DFT results

We ran r²SCAN+DMFT at 600 K with a fixed double counting on TiV6CrRu8 intermetallic in Pm-3m (double counting: fixed, bands: r2scan, kelvin: 600) and found that its share of the density of states projected onto magnetic ions at the poorer gap edge in dynamical mean-field theory (0 if there is no gap or a wide band sets it) is 0.00 %.
We ran r²SCAN on TaCo6Ga intermetallic in Fm-3m (remark: the magnetic order is undecided) and found that its maximum magnetic moment on an individual atom is 1.56 Bohr magnetons, its μ_0M_s is 0.00 T, its magnitude of the spin polarization at the Fermi level is 0.00 % and its E(lowest non-FM order) − E(FM) is -2 meV per magnetic atom.
We ran r²SCAN on Zr3VPd4Pb4 intermetallic in P-43m (remark: the magnetic order is undecided) and found that its maximum magnetic moment on an individual atom is 2.11 Bohr magnetons, its μ_0M_s is 0.05 T, its magnitude of the spin polarization at the Fermi level is 39 % and its E(lowest non-FM order) − E(FM) is 0.0 meV per magnetic atom.
When lanthanum bismuth sulfide (La3BiS3) in R3c is calculated with r²SCAN+rVV10, the cell volume per atom is 26 Å³ per atom.
We ran r²SCAN on ZnFe2S4 in Pmn21 and found that its cell volume per atom is 21 Å³ per atom.
We ran r²SCAN on tantalum germanide (TaGe9) in I-4 and found that its net magnetic moment μ is 0.1 Bohr magnetons per atom.
When indium arsenate in Cmcm (no spin) is calculated with r²SCAN+rVV10, the enthalpy of formation is -1.6 eV per atom. In the lab, InAsO4 (phase not stated) shows a formation enthalpy of -233.8 kcal/mol (298 K).
We ran r²SCAN on zinc titanium nitride in Pmc2_1 and found that its net magnetic moment μ is 0.0 Bohr magnetons per atom.